{"compound": "F_i at the Al3Sc(111)/Ti(0001) CSL interface", "system": "most stable site, solute coverage 1 per 0.87 nm², surface-cell ratio 1:4, rotation angle 0°, Ti strain -1.6% and -1.6%", "method": "r²SCAN", "remark": "an idealized interface, with no sites tried inside the Ti", "minimum F-Sc distance from the solute [angstrom]": 1.96, "minimum F-Ti distance from the solute [angstrom]": 1.98, "magnetic moment of the F solute (Hirshfeld) [μ_B]": 0.00, "fluorine solute atomic volume from Voronoi analysis [Å^3]": 11.7}